compound & symmetry & functional & hole mass (harmonic mean over directions) [m_e] \\
\hline
Ge$_8$SSe$_7$ & Pm, no. 6 & rev-vdW-DF2 & 0.431 \\